GGA-PBEsol run on LaPdGe2Si, film with its surfaces parallel to the (100) planes, film thickness ~11 Å, plane indexed on the ordered lattice, Pr replacing the outermost La atoms (remark: doubtful) finished: density of electronic states g(E) within roughly 0.2 eV on either side of the Fermi level = 0.938 states/eV per atom, DOS spin polarization near E_F = 55.72 %
r2SCAN+rVV10 run on NiSn6Bi (C2/m), (110) surface, 17.1 Å film finished: density of electronic states g(E) within roughly 0.2 eV on either side of the Fermi level = 0.412 states/eV per atom
r2SCAN+D3(BJ)-ATM run on Sc2CuS (Cmcm) finished: density of electronic states g(E) within roughly 0.2 eV on either side of the Fermi level = 0.486 states/eV per atom
BLYP run on Pt2CuIn (I4/mmm), (100) face, t_film = 8.1 Å finished: density of electronic states g(E) within roughly 0.2 eV on either side of the Fermi level = 0.419 states/eV per atom
vdW-DF-C09 run on Ir2ZnAl, film with its surfaces parallel to the (110) planes, ca. 13 Å thick, outermost iridium exchanged for copper (remark: doubtful) finished: density of electronic states g(E) within roughly 0.2 eV on either side of the Fermi level = 0.306 states/eV per atom
PBEsol+SOC run on CrCo3, film with its surfaces parallel to the (0001) planes, with a thickness of about 8 Å (remark: doubtful) finished: density of electronic states g(E) within roughly 0.2 eV on either side of the Fermi level = 1.009 states/eV per atom, max. atomic spin moment m_s = 2.012 Bohr magnetons, maximum absolute site-resolved orbital moment m_orb = 0.050 Bohr magnetons
HSE06 run on TiVMo2N4 (P-6m2), (11-20) face, t_film = 4.2 Å finished: density of electronic states g(E) within roughly 0.2 eV on either side of the Fermi level = 0.363 states/eV per atom
vdW-DF3-opt1 run on Ti3Mo5 (C2/m), (010) surface, 11.2 Å film finished: density of electronic states g(E) within roughly 0.2 eV on either side of the Fermi level = 1.117 states/eV per atom
HISS run on Fe2Co3Pd3 (P3m1), (11-20) face, t_film = 4.0 Å finished: density of electronic states g(E) within roughly 0.2 eV on either side of the Fermi level = 0.166 states/eV per atom, DOS spin polarization near E_F = 30.49 %, max. atomic spin moment m_s = 3.401 Bohr magnetons
vdW-DF2 run on Sc5Bi4Se (I4/mmm), (001) face, t_film = 14.6 Å finished: density of electronic states g(E) within roughly 0.2 eV on either side of the Fermi level = 0.327 states/eV per atom
r2SCAN+SOC run on Y5ZrN6 (C2/m), (010) face, t_film = 5.1 Å finished: density of electronic states g(E) within roughly 0.2 eV on either side of the Fermi level = 0.246 states/eV per atom
BEEF-vdW run on BaCaLa (P4/nmm) finished: density of electronic states g(E) within roughly 0.2 eV on either side of the Fermi level = 1.491 states/eV per atom